Calculated properties

When cubic HfO2 (Fm-3m) is calculated with DFT-r2SCAN, the electron polaron level depth (E_CBM − ε_pol) is 0.87 eV, the stabilization energy due to electron self-trapping is 0.14 eV and the small electron polaron binding energy on a metal or metalloid site is 0.14 eV.
When Be8Cd31NbTe40 (P1) is calculated with r2SCAN+rVV10, the calculated band gap E_g is 0.39 eV.
We ran r2SCAN+rVV10 on a (100)-oriented surface of P2SbSe6Tl (P2_1) and found that its surface energy γ is 0.27 J m-2.
When As2Ga4SSn (I-42m) is calculated with DFT-HSE06, the calculated smallest direct gap is 1.10 eV and the calculated band gap including spin-orbit coupling is 1.04 eV.